Computed values

Compound & System & Theory & Remark & Result \\
\hline
clean monoclinic HfO$_2$(-111) slab & C atom (in C11H10Co2O5; bonded to O and Co, and to Hf of the surface) of the adsorbed product of the step CCTBA → CO* + C11H10Co2O5* (CCTBA dissociates at its Co-C bond), coverage 0.76 per nm² & HSE06 ΔSCF on r²SCAN+rVV10 geometries & its lab check passed, but had no case like this; the product may have lower forms; less sure, as electrons probably drifted into a level that the hole pulls down & C 1s binding energy (referenced to the vacuum level of the adsorbate-free surface, calibrated to one measured line) 292.76 eV \\
bare Ru(0001) & C atom (bonded to H and 2 C, and to Ru of the surface; C-C 1.44 to 1.46 Å, C-surface Ru 2.24 Å) of intact adsorbed Ru(acac)3, coverage 0.63 per nm² & RPBE ΔSCF on r²SCAN+rVV10 geometries & its lab check passed, but had no case like this; partly dissociated, with a bond stretched by over 18% & BE(C 1s) relative to the Fermi edge with single-line experimental calibration 284.27 eV \\
hydroxylated anatase TiO$_2$(001) slab with 4.7 terminally bound OH per nm² of surface & C atom (bonded to H, O and C, and to O of the surface) of intact adsorbed butanal, coverage 0.78 per nm² & r²SCAN ΔSCF on r²SCAN+rVV10 geometries & the real surface's full reconstruction is left out; at best metastable, as a reacted form is lower; a bond of the surface opens & C 1s binding energy (referenced to the vacuum level of the adsorbate-free surface, calibrated to one measured line) 293.69 eV \\
hexagonal La$_2$O$_3$(0001) hydroxylated to 10.0 OH groups/nm² & C atom (in C8H20N2OTa; bonded to 2 H, N and C; one of 2 alike) of the adsorbed product of the step O-Ta(NtBu)(NEt2)2* + H2O → O-Ta(NtBu)(NEt2)(OH)* + HNEt2 (earlier: Ta(NtBu)(NEt2)3 binds at O-H and loses NEt2 as HNEt2), coverage 0.83 per nm² & r²SCAN ΔSCF on r²SCAN+rVV10 geometries & its lab check passed, but had no case like this; one of several forms of this termination; the surface is metastable, as it has a lower form; the product may have lower forms; a little less sure, as it converged slowly & C 1s binding energy (referenced to the vacuum level of the adsorbate-free surface, calibrated to one measured line) 289.40 eV \\
clean monoclinic ZrO$_2$(-111) slab & C atom (bonded to 3 H and C; one of 4 alike) of intact adsorbed Si(OEt)4, coverage 0.75 per nm² & PBEsol ΔSCF on r²SCAN+rVV10 geometries & its lab check passed, but had no case like this & C 1s binding energy (referenced to the vacuum level of the adsorbate-free surface, calibrated to one measured line) 290.21 eV \\
bare W(110) & C atom (in CF; bonded to F, and to 4 W of the surface) of reacted CF3 (split into CF (on W) and 2 × F (on W)), coverage 0.88 per nm² & r²SCAN ΔSCF on r²SCAN+rVV10 geometries & its lab check passed, but had no case like this; other products may be lower & BE(C 1s) relative to the Fermi edge with single-line experimental calibration 284.52 eV \\
SiO$_2$ (amorphous, 4.1 surface OH per nm²) & C atom (in C6H16N2Zr; bonded to 3 H and C; one of 2 alike) of the adsorbed product of the step O-H* + O-Zr(NEtMe)3* → (O)2Zr(NEtMe)2* + HNEtMe (earlier: Zr(NEtMe)4 binds at O-H and loses NEtMe as HNEtMe), coverage 0.69 per nm² & PBEsol ΔSCF on r²SCAN+rVV10 geometries & its lab check passed, but had no case like this; one small patch, and a learned potential made the glass; the surface is metastable, as it has a lower form; the product may have lower forms & C 1s binding energy (referenced to the vacuum level of the adsorbate-free surface, calibrated to one measured line) 290.04 eV \\
β-Si3N4(0001) with 6.0 NH2 and 6.0 NH per nm² & C atom (in C2CoNO3; bonded to O and Co; one of 2 alike) of the adsorbed product of the step Co(CO)3(NO) → Co(CO)2(NO)* + CO, coverage 0.67 per nm² & HSE06 ΔSCF on r²SCAN+rVV10 geometries & its lab check passed, but had no case like this; the product may have lower forms; less sure, as electrons probably drifted into a level that the hole pulls down & C 1s binding energy (referenced to the vacuum level of the adsorbate-free surface, calibrated to one measured line) 291.47 eV \\
Si(100)-(2×1):F with F–Si–Si–F dimers & C atom (bonded to 3 H and N; C-N 1.47 Å; one of 3 alike) of intact adsorbed HfCp(NMe2)3, coverage 0.85 per nm² & PBEsol ΔSCF on r²SCAN+rVV10 geometries & its lab check passed, but had no case like this; partly dissociated, with a bond stretched by over 18%; at best metastable, as a reacted form is lower & C 1s binding energy (referenced to the vacuum level of the adsorbate-free surface, calibrated to one measured line) 291.20 eV \\
hydroxylated α-Al$_2$O$_3$(0001) slab carrying 15.3 bridging OH groups per square nanometer of surface & C atom (in a molecule with no bond to the surface; bonded to 2 N) of intact adsorbed 1,3-dimethylimidazol-2-ylidene, coverage 0.73 per nm² & r²SCAN ΔSCF on r²SCAN+rVV10 geometries & - & C 1s binding energy (referenced to the vacuum level of the adsorbate-free surface, calibrated to one measured line) 289.82 eV \\
bare (001) surface of C54-TiSi$_2$ & C atom (in C3H8N; bonded to 2 H, N and C) of reacted Ti(NEtMe)4 (split into C9H24N3Ti (on Si and Ti) and C3H8N (on Ti)), coverage 0.64 per nm² & PBEsol ΔSCF on r²SCAN+rVV10 geometries & its lab check passed, but had no case like this; the thin slab distorts; the surface is metastable, as it has a lower form; other products may be lower & BE(C 1s) relative to the Fermi edge with single-line experimental calibration 285.51 eV \\
bare (110)-oriented molybdenum surface & C atom (in C4H11NSi; bonded to 2 H, N and C, and to Mo of the surface) of reacted SiH3(NEt2) (split into C4H11NSi (on Mo) and 2 × H (on Mo)), coverage 0.89 per nm² & RPBE ΔSCF on r²SCAN+rVV10 geometries & its lab check passed, but had no case like this; other products may be lower & BE(C 1s) relative to the Fermi edge with single-line experimental calibration 286.01 eV \\
bare (100)-oriented copper surface & C atom (bonded to 3 H and N; one of 6 alike) of intact adsorbed HfCp(NMe2)3, coverage 0.99 per nm² & r²SCAN ΔSCF on r²SCAN+rVV10 geometries & its lab check passed, but had no case like this & BE(C 1s) relative to the Fermi edge with single-line experimental calibration 285.80 eV \\
clean bixbyite In$_2$O$_3$(111) surface & C atom (bonded to 3 H and N; 1.5 Å above the adsorbate-free surface's top heavy atom; one of 2 alike) of intact adsorbed Hf(NEtMe)4, coverage 0.56 per nm² & HSE06 ΔSCF on r²SCAN+rVV10 geometries & its lab check passed, but had no case like this & C 1s binding energy (referenced to the vacuum level of the adsorbate-free surface, calibrated to one measured line) 291.00 eV \\
GaAs(100)-(2×2), ending in As dimers with one H each & C atom (in C5H16NSi, which has no bond to the surface; bonded to 3 H and Si; C-Si 1.85 Å; one of 2 alike) of reacted SiMe3(NMe2) (turned into C5H16NSi (with H from the slab, with no bond to the surface)), coverage 0.78 per nm² & r²SCAN ΔSCF on r²SCAN+rVV10 geometries & its lab check passed, but had no case like this; other products may be lower & C 1s binding energy (referenced to the vacuum level of the adsorbate-free surface, calibrated to one measured line) 289.78 eV \\
hydroxyl-terminated beta-Ga$_2$O$_3$ (010) surface carrying 5.8 OH/nm² at terminal sites and 5.8 OH/nm² at bridging sites & C atom (in C4H10Ga; bonded to 3 H and C; C-C 1.54 Å) of the adsorbed product of the step O-H* + GaEt3 → O-GaEt2* + C2H6, coverage 0.73 per nm² & HSE06 ΔSCF on r²SCAN+rVV10 geometries & its lab check passed, but had no case like this; the product may have lower forms & C 1s binding energy (referenced to the vacuum level of the adsorbate-free surface, calibrated to one measured line) 289.55 eV \\
bare (111)-oriented iridium surface & C atom (in C5H4; bonded to H and 2 C, and to Ir of the surface; C-C 1.48 to 1.49 Å, C-surface Ir 2.08 Å; one of 2 alike) of the adsorbed product of the step C5H5* → C5H4* + H* (earlier: Cp is adsorbed alone), coverage 0.98 per nm² & r²SCAN ΔSCF on r²SCAN+rVV10 geometries & its lab check passed, but had no case like this; the product may have lower forms & BE(C 1s) relative to the Fermi edge with single-line experimental calibration 283.82 eV \\
bare (0001)-oriented cobalt surface & C atom (bonded to 3 H and C; one of 3 alike) of intact adsorbed tBuCOOH, coverage 1.19 per nm² & RPBE ΔSCF on r²SCAN+rVV10 geometries & its lab check passed, but had no case like this; the hole is probably overscreened in this small cell; a charge-transfer final state, so the main line may lie higher & BE(C 1s) relative to the Fermi edge with single-line experimental calibration 285.88 eV \\
clean Cu$_2$O(111) & C atom (bonded to O and Mo, and to Cu of the surface) of intact adsorbed Mo(CO)6, coverage 0.81 per nm² & PBEsol ΔSCF on r²SCAN+rVV10 geometries & its lab check passed, but had no case like this; another termination may be more stable; the surface is metastable, as it has a lower form; partly dissociated, with a bond stretched by over 18%; includes a rearrangement of the slab; a bond of the surface opens; less sure, as electrons probably drifted into a level that the hole pulls down & C 1s binding energy (referenced to the vacuum level of the adsorbate-free surface, calibrated to one measured line) 291.64 eV \\
bare AlN(10-10) & C atom (in C4H12N2Sn; bonded to 3 H and N; C-N 1.47 Å; one of 2 alike) of reacted Sn(NMe2)4 (split into C4H12N2Sn (on Al and N), C2H6N (on Al and N) and C2H6N (on Al)), coverage 0.59 per nm² & r²SCAN ΔSCF on r²SCAN+rVV10 geometries & its lab check passed, but had no case like this; other products may be lower & C 1s binding energy (referenced to the vacuum level of the adsorbate-free surface, calibrated to one measured line) 290.29 eV \\
Y$_2$O$_3$(111) (bixbyite, fluorinated, bridging F at 3.1 nm⁻²) & C atom (in C3H9Si; bonded to 3 H and Si; C-Si 1.85 Å) of reacted SiMe3Cl (split into C3H9Si (on O) and Cl (on Y)), coverage 0.52 per nm² & PBEsol ΔSCF on r²SCAN+rVV10 geometries & its lab check passed, but had no case like this; other products may be lower & C 1s binding energy (referenced to the vacuum level of the adsorbate-free surface, calibrated to one measured line) 289.00 eV \\